First-principles data

Formula	Symmetry	Case	Functional	Remark	Energy relative to the P-4m2 order [meV/atom]
Zn2NiIr2OsTa2	C222	C222 configuration	GGA-PBEsol	doubtful	3.712
NiSiP2	R3m	-	PET-OMat-S (machine-learned potential)	-	2.419
Al2Pt2CoCrTi2	F222	-	r²SCAN	doubtful: it includes the strain energy of another functional's geometry	75.77
HgCdSeTe	Pmm2	Pmm2 order with 67% unlike pairs	SOGGA	-	2.868
Hg4SSe2Te	I-42m	-	r²SCAN	-	1.007
Ga4NPAs2	I-42m	-	GGA-PBEsol	-	-5.796